crystal & symmetry & method & formation energy per atom [eV per atom] \\
\hline
PbCdSSe & R3m & r²SCAN & -0.7 \\
ScIn2N3 & Cmc21 & r²SCAN & -0.7 \\
barium hafnium sulfide & C2/m & PBEsol & -1.9 \\
ScRhCu$_{2}$ & I4/mmm & PBEsol & -0.5 \\
NbRh$_{2}$Zn & P4/mmm & r2SCAN+SOC & -0.5 \\
Be$_{5}$Hf & P6/mmm & PBEsol+SOC & -0.2 \\
ScSbO$_{4}$ & Cmmm & PBEsol & -2.4 \\
CdInAsS & R3m & AM05 & -0.4 \\
HfV2Al4 & I4/mmm & HSE06 & -0.4 \\
Au3NbSe2STe & Cm & PET-OMat-S+D3(BJ) (machine-learned potential) & -0.2 \\
Zr$_{4}$AlC$_{2}$As & P$\bar{6}$m2 & r2SCAN+SOC & -1.0 \\
YAgOSe & P4/nmm & MS-PBEl & -2.0 \\